{"compound": "MgZnO2, Pmc2₁ phase, with 6.25% of Mg replaced by Mo (1.3 × 10^21 cm^-3)", "system": "ordered alloy, periodic array of neutral dopants, at the undoped r2SCAN lattice, site symmetry 1, no spin-orbit coupling", "method": "HSE06 on r2SCAN geometries", "remark": "not checked against measurements; another form is close in energy, and other methods may prefer it", "mean energy of the minority-spin Mo d level in the conduction band above the valence band edge [eV]": 6.30, "onset of the minority-spin Mo d-derived conduction-band states above the VBM [eV]": 5.84, "top of the spin-minority Mo d states lying in the conduction band relative to the valence band maximum [eV]": 7.19, "occupancy of the minority-spin Mo d level in the conduction band [%]": 0.0, "Mo weight of the minority-spin Mo d level in the CB [%]": 59}